Computed values

We ran transition-state theory on r²SCAN+rVV10 on the reaction SiH4(g) + H* → SiH3* + H2(g) (exchange with a surface group; the molecule's Si atom gives one of its own H atoms to the leaving group, and takes the surface's) at a surface Si atom on H-covered 3C-SiC(001)-2×1 (1.52 nm² cell) (remark: not checked against measurements) and found that its log10 of the rate of crossing the barrier in s⁻¹ (from the gas at 1 Torr, per free site, 1100 °C) is -2.2, its log10 of the rate of crossing the barrier in s⁻¹ (from the gas at 1 Torr, per free site, 1350 °C) is -0.8 and its log10 of the rate of crossing the barrier in s⁻¹ (from the gas at 1 Torr, per free site, 1600 °C) is 0.2.
We ran DD-PBE0 on HSE06 geometries on the vacancy–Hf complex (VN–HfAl) in wurtzite aluminium nitride (P6$_{3}$mc, #186) (charge +1, spin 1/2, about Cs symmetry, nucleus: Al with 3 N at 1.86 to 1.89 Å, 2.98 Å from the atom with the most spin) (remark: the isotropic part lacks core polarization) and found that its isotropic ²⁷Al hyperfine coupling a is -28.7 MHz and its axial ²⁷Al hyperfine coupling b (A∥ = a + 2b) is -2.14 MHz.
When Ir(Me-amd)(CO)2 adsorbed on Ir(111) precovered with 11.2 Al per nm² (1.61 nm² cell, Me-amd: N,N'-dimethylacetamidinate) is calculated with r²SCAN+rVV10//rev-vdW-DF2 (remark: the same calculation in rev-vdW-DF2 missed its lab check on clean surfaces; the surface itself rearranges; an adsorbed state may be short-lived; the search may have missed a lower arrangement of the layer), the adsorption energy (negative if bound) is -4.65 eV.
We ran r²SCAN-D4//ωB97X-D3(BJ) on the gas-phase protolysis WF6 + CH3CH2OH → W(CH3CH2O)F5 + HF (remark: the same calculation in ωB97M-V missed its lab check on activation energies) and found that its activation enthalpy at 298 K (from separated reactants, singlet path) is 38.9 kJ/mol.
We ran r²SCAN+rVV10 on a (11-20) slab in vacuum with 10 cation layers cleaved from bulk wurtzite ZnO (space group P6_3mc) (1 O replaced by 2 Cl apiece on each surface per 29 Å² cell) (remark: not checked against measurements; the k-mesh can miss a band edge) and found that its ionisation energy (mean of both faces) is 6.55 eV, its electron affinity (mean of both faces) is 4.99 eV and its calculated band gap (counting any surface states) is 1.56 eV.
When a Ga atom (bonded to 5 O at 1.84 to 2.24 Å) in am-Ga$_{2}$O$_{3}$ (quenched structure 5, no defects) is calculated with HSE06 on r²SCAN geometries (remark: such values missed their lab check; a learned potential made the glass), the quadrupole coupling C_Q of ⁷¹Ga is -19.7 MHz.
When the reaction Ni(tmeda)Cl2* → Ni(tmeda)Cl* + Cl* on Al/Ni-terminated NiAl(110) precovered with 6.1 Cl per nm² (1.64 nm² cell, tmeda: tetramethylethylenediamine) is calculated with harmonic transition-state theory on optB88-vdW//rev-vdW-DF2 (remark: the same calculation in rev-vdW-DF2 missed its lab check on clean surfaces' barriers; the barrier may be too high, as the path starts above the reactants' lowest state; the layer rearranges into a higher form than its reference, and a lower one may exist; the search may have missed a lower arrangement of the layer; no saddle was found on the path; may be too fast, as any rise to the separated fragments isn't counted), the log10 of the forward rate constant in s⁻¹ (200 °C) is 6.6, the log10 of the forward rate constant in s⁻¹ (300 °C) is 7.9 and the log10 of the forward rate constant in s⁻¹ (400 °C) is 8.8.
When the reaction Ru(cymene)(tmm)* → Ru(CH2C(CH)CH2)(cymene)* + H* on Ru(0001) precovered with 7.5 CO per nm² (1.59 nm² cell, cymene: p-cymene, tmm: trimethylenemethane) is calculated with r²SCAN+rVV10//rev-vdW-DF2 (remark: the same calculation in rev-vdW-DF2 missed its lab check on clean surfaces' barriers; a lower path may have been missed; any barrier to entering the layer is left out), the energy of the transition state relative to the gas-phase reactant is -1.92 eV.
We ran DD-PBE0 on HSE06 geometries on the Ti–C complex (TiSi–CSi) in beta-trisilicon tetranitride (charge -1, spin 1/2, about Cs symmetry, nucleus: Si with 4 N at 1.73 to 1.74 Å, 4.74 Å from the atom with the most spin) and found that its net spin on the atom (in its Voronoi cell) is 0.001 electrons.
When the Si-O bond-breaking step in wet etching of low-k SiCOH (modeled by the Si(CH$_{3}$)(OH)$_{2}$-OSiH$_{3}$ cluster) by aqueous HF$_{2}$⁻ (associative path, 1 extra explicit water, 1 M etchant) is calculated with LC-ωPBE-D3(BJ)/SMD//B3LYP-D4 (remark: this method missed its lab check; with so few waters the separated reactants lie too high, so the etchant seems too reactive), the Gibbs energy of the reactant complex relative to the separated reactants (25 °C) is 11.6 kJ/mol, the Gibbs energy of the first transition state relative to the separated reactants (Si-F forms, 25 °C) is 61.5 kJ/mol, the Gibbs energy of the intermediate relative to the separated reactants (adduct, 25 °C) is 51.1 kJ/mol, the Gibbs energy of the second transition state relative to the separated reactants (Si-O breaks and H transfer, 25 °C) is 62.0 kJ/mol and the Gibbs energy of the product complex relative to the separated reactants (25 °C) is 13.7 kJ/mol.
When the O–Be complex (OP–BeIn) in cubic indium monophosphide (F-43m, #216) (charge 0, C3v symmetry, local vibrational mode: the 3rd highest of 8) is calculated with DFT-r2SCAN (remark: less sure, as it changed much with one k-point; may lie within the host's longitudinal optical band), the harmonic wavenumber is 348 cm-1.
We ran r²SCAN+rVV10 on the reaction Si-CH3 + H2S → Si-SH + CH4 of one molecule with one Si-CH3 bond in methyl-terminated OSG (SiCOH) with Me/Si = 1.0 (Si$_{22}$C$_{22}$O$_{33}$H$_{66}$ cell) (attack at the Si of one SiO3C1 unit, 1.84 Å bond picked for low saddle-point energy, leaving C attached to 3 H and 1 Si at 111°, 111° and 112° to this bond) (remark: this method missed its lab check on reaction energies; the glass is a bond-switching model) and found that its free energy of reaction (each gas at 1 bar, with the by-product removed to the gas, 25 °C) is -0.57 eV, its free energy of reaction (each gas at 1 bar, with the by-product removed to the gas, 400 °C) is -0.51 eV and its free energy of reaction (each gas at 1 bar, with the by-product removed to the gas, 900 °C) is -0.42 eV.
When Be migration by the vacancy mechanism in RuAl (Pm-3m) (on Al's site, paired with a vacancy of Al) is calculated with DFT-r2SCAN (remark: not checked against measurements; an upper bound; activation energies built on it missed their lab check), the migration barrier (in all three dimensions) is 3.20 eV and the top of the highest hop in which the guest moves (above the lowest guest-vacancy pair) is 2.57 eV.
We ran PBEsol on HSE06 geometries on Ga on Mg's site next to a vacancy of Mg in MgO (Fm-3m) (charge +1, spin 1, about C2v symmetry, nucleus: Mg with 6 O at 2.06 to 2.14 Å, 2.14 Å from the atom with the most spin, mean of 4 alike) and found that its quadrupole coupling eQVzz/h of ²⁵Mg is 0.44 MHz and its net spin on the atom (in its Voronoi cell) is -0.003 electrons.
When vacancy-mediated Sc diffusion in tetragonal niobium nitride (Nb$_{4}$N$_{3}$) (I4/mmm, #139) (substitutional on the Nb site, paired with V_Nb) is calculated with optB86b-vdW on r²SCAN geometries (remark: not checked against measurements), the solute-vacancy binding energy (positive if they attract) is 0.06 eV.
We ran r²SCAN+rVV10 on the etch step (*NH)2(*O)Si(OH) + H2O(g) + H2O(g) → (*NH)2Si(OH)2 + *OH + H2O(g) (H2O breaking the Si-O back bond, with a second H2O as the proton's relay) on a-Si$_{2}$N$_{2}$O slab carrying 1.7 NH$_{2}$, 3.4 OH and 3.4 NH per nm² of surface (Si site, starting coordination 2 O (1.62, 1.66 Å) + 2 N (1.70, 1.73 Å), rupture of the 1.66 Å bond, lateral cell area 1.18 nm²) (remark: one patch of a glass that a learned potential made; one site of one small amorphous model; the surface is metastable, as it has a lower form) and found that its zero-point correction to the activation barrier (from the adsorbed state) is -0.07 eV, its zero-point correction to the transition-state energy (relative to the separated reactants) is 0.14 eV and its zero-point correction to the co-adsorption energy of both molecules before reaction is 0.22 eV.
When the gas-phase dissociation ScH(NMe2)2 → Sc(NMe2)2 + H is calculated with CCSD(T)//ωB97X-D3(BJ) (remark: not checked against measurements), the bond dissociation energy at 0 K is 3.21 eV.
We ran TASK on r²SCAN geometries on InSb (F-43m) with Sn replacing 3.12% of the In atoms (4.5×10²⁰ cm⁻³) (periodically repeated neutral impurity, at the pure host's r2SCAN+rVV10 lattice constants, SOC not included) (remark: not checked against measurements) and found that its shift of the valence band edge on doping (aligned at the host's cores) is -0.035 eV, its spectral weight kept by the valence band edge is 100 %, its share of the valence band edge on Sn is 0.5 %, its shift of the conduction band edge on doping (aligned at the host's cores) is -0.122 eV, its spectral weight kept by the conduction band edge is 93 % and its share of the conduction band edge on Sn is 3.7 %.
We ran DD-PBE0 on HSE06 geometries on P on Si's site next to Ti on Hf's site in HfSiO4 (I41/amd) (charge 0, spin 1/2, about C2v symmetry, nucleus: Ti with 8 O at 2.08 to 2.63 Å, part of the defect and with the most spin) (remark: transition-metal guests' couplings missed their lab check; much of the isotropic part may be the PAW potential's error; the orbital term is left out, and may be large) and found that its isotropic ⁴⁷Ti hyperfine coupling a is 49.3 MHz.
We ran transition-state theory on RPBE//r²SCAN+rVV10 on the etch step (*Ge)2GeI2 + HI(g) → (*Ge)GeI3 + *GeH (HI breaking the Ge-Ge back bond; once the site has reacted with 1 HI) on Ge(100)-(2×1), with one H on each dimer atom (1.28 nm² cell) (remark: r2SCAN+rVV10 missed its lab check on barriers; a lower path may exist) and found that its log10 of the rate of crossing the barrier in s⁻¹ (from the gas at 1 Torr, per free site, 25 °C) is -23.3, its log10 of the rate of crossing the barrier in s⁻¹ (from the gas at 1 Torr, per free site, 250 °C) is -12.0 and its log10 of the rate of crossing the barrier in s⁻¹ (from the gas at 1 Torr, per free site, 600 °C) is -5.9.
We ran r²SCAN+rVV10//rev-vdW-DF2 on SiH$_{3}$Cl* → SiH$_{2}$Cl* + H* on Br-precovered, Si-terminated tetragonal MoSi$_{2}$(112) (6.5 Br/nm²) (in-plane cell area 1.24 nm²) (remark: the same calculation in rev-vdW-DF2 missed its lab check on clean surfaces' barriers; the surface itself rearranges; the layer has a lower arrangement that the search missed; the barrier may be too high, as the path starts above the reactants' lowest state; the layer rearranges into a higher form than its reference, and a lower one may exist) and found that its activation barrier from the adsorbed reactant is 0.93 eV.
We ran HSE06 on r²SCAN geometries on an In atom (bonded to 5 O; 3.93 Å from the defect) at an O vacancy with one H 2.0 Å away (charge -1; as H on metal; the missing O was bonded to 1 In and 3 Zn; the metals nearest to the vacant site are In at 1.6 Å, Zn at 1.9 Å, Zn at 2.1 Å, Zn at 2.6 Å and Zn at 3.3 Å) in amorphous In-Zn oxide (In:Zn = 1:1) (remark: such values missed their lab check, which had only other elements; a learned potential made the glass; it may ionize in a larger cell; metals trap two of the electrons, and in HSE06 such forms are almost never as stable as charge +1; the sign means little, as η is near 1) and found that its quadrupole coupling C_Q of ¹¹⁵In is -181 MHz.
When carbon on the silicon site near the interface of SiO$_{2}$ with the polar faces of 4H-SiC (model 3) (C-coordinated site (CN = 4) in 4H-SiC, d = 1.6 Å from interface 2, (000-1) C face in contact with SiO$_{2}$) is calculated with TASK (remark: one site in one model; includes a wider rearrangement of the stack; the same calculation in HSE06 missed its lab check), the effective correlation energy U (charge -1) is -0.32 eV.
We ran r²SCAN+rVV10 on rescaled PBEsol geometries on a foreign Si atom on the (111) crystal face of cubic cobalt metal (Fm-3m, #225) (vicinal (332) face without reconstruction, 11.3 Å terraces separated by close-packed B ledges (triangular microfacets), one Si solute per 7.3 Å of ledge, incorporated in place of an edge Co atom) and found that its magnetic moment of Si is 0.1 μB.
When polar orthorhombic (Pca21) HfO2 with Sc on 12.5% of the cation sites and compensating vacancies on 3.12% of the O sites ((001) film at -2% biaxial strain, one quasi-random Hf28Sc4O62 cell, uniform polarization reversal with the polar and spacer layers swapping roles) is calculated with HSE06 on r²SCAN+rVV10 geometries, the calculated band gap (at the transition state) is 5.49 eV.
We ran DD-RSH-CAM on a C atom occupying a Cd lattice site (CCd) in zincblende cadmium(II) telluride and found that its highest stable charge is 2 e and its lowest stable charge is 0.00 e.
When SiH$_{3}$CH$_{3}$(a) → CH$_{3}$(a) + SiH$_{3}$(a) on Si-terminated TaSi$_{2}$(10-12) with 3.9 adsorbed N(CH$_{3}$)$_{2}$ per nm² (in-plane cell area 1.53 nm²) is calculated with harmonic transition-state theory on r²SCAN+rVV10//rev-vdW-DF2 (remark: the same calculation in rev-vdW-DF2 missed its lab check on clean surfaces' barriers; an adsorbed state may be short-lived; the layer rearranges into a higher form than its reference, and a lower one may exist; only an estimate, as no saddle converged), the log10 of the forward rate constant in s⁻¹ (200 °C) is -12.8, the log10 of the forward rate constant in s⁻¹ (300 °C) is -8.8 and the log10 of the forward rate constant in s⁻¹ (400 °C) is -5.9.
We ran r²SCAN-D4/SMD//B3LYP-D4 on the aqueous cleavage of the Ge-N bond of GeF3-NHGe(OH)3 (a cluster model of the oxidised surface of a nitride of Ge) by H3PO4 (3 further explicit waters, etchant at 1 mol/L, associative path) (remark: this method missed its lab check; no saddle was found, so a constrained structure stands in for it) and found that its Gibbs energy of the first transition state relative to the separated reactants (Ge-O forms and H transfer, 25 °C) is 17.2 kJ/mol.
We ran ωB97M-V//ωB97X-D3(BJ) on the reactant complex of the gas-phase protolysis Ga(CH3)2F + HF → Ga(CH3)F2 + CH4 (singlet) (remark: not checked against measurements) and found that its enthalpy at 298 K relative to the separated reactants is -49.0 kJ/mol.
We ran r²SCAN ΔSCF on r²SCAN+rVV10 geometries on a surface O atom (bonded to H and Si, and to Hf of the adsorbate; level with the adsorbate-free surface's top heavy atom) beside the adsorbed product of the step O-HfCl3* + Me2NNH2 → O-HfCl2(NHNMe2)* + HCl (earlier: HfCl4 binds at O-H and loses Cl as HCl) on α-cristobalite SiO2(101) with 4.9 single silanols per nm² (coverage 0.61 per nm²) (remark: its lab check passed, but had no case like this; the product may have lower forms) and found that its core-level O 1s binding energy (from the vacuum level of the adsorbate-free surface, calibrated to one measured line) is 539.19 eV, its core-level O 1s binding-energy shift (relative to the substrate's own line) is 1.21 eV, its initial-state part of the O 1s shift (relative to the substrate's own line) is 1.07 eV and its final-state (screening) part of the O 1s shift (relative to the substrate's own line) is 0.14 eV.
When the recoil ejection of HfF5 from the surface of initially bare amorphous HfO2, then modified (O replaced by 2 F: 7.5 per nm²) (kick along the outward normal to the group HfF5 as a whole with ligands that it shared with its neighbours, which has 2 Hf-F and 4 F-Hf bonds to the surface and whose Hf lies 1.82 Å below the highest atom, 1.19 nm² cell at 0 K) is calculated with DFT-r2SCAN (remark: a learned potential made the glass), the mean Bader charge of the Hf bonded to it (before the kick) is 2.73 e.
We ran LAK ΔSCF on r²SCAN geometries on an O atom (neighbours In at 2.09 Å (which has 5 O), Zn at 2.15 Å (4 O), Zn at 2.16 Å (5 O), In at 2.26 Å (6 O)) in amorphous In-Ga-Zn oxide (In:Ga:Zn = 5:1:6) (defect-free, quenched sample 5) (remark: not checked against measurements; a learned potential made the glass) and found that its core-level O 1s binding-energy shift (relative to its element's mean in the defect-free film) is 0.03 eV.